Simulation summary

Compound  Space group  Case  Method  Density of states within about 0.4 eV of the Fermi level [states/eV per atom]
Si₄Sn₃Ge  P4̄3m  neutral antisite Si on the Ge sublattice, supercell of 32 atoms  PBEsol  0.037